Formula  Symmetry  Case  Theory  Result
ScVSiGe  Pm  SL with (m, n) = (1, 1)  DFT (PBE)  average distance d_avg from Ge to the 9 nearest atoms 2.659 angstrom; average distance d_avg from Si to the 9 nearest atoms 2.651 angstrom
ZrNBr  -  sheet, bilayer, 180° twist, Br on top of N  PBE+D3(BJ)  ionization energy 6.2 eV
ordered In0.5Ga0.5Te  -  sheet, two monolayers in the same orientation, tellurium above tellurium  HSE06@PBE  calculated bandgap energy 1.6 eV
PtNi2Cu intermetallic  P3m1  -  DFT (PBEsol)  N(E) within ~0.4 eV of EF 1.236 states/eV per atom; electron spin polarization in an energy window around EF -57.39 %; largest on-site spin moment 0.706 μB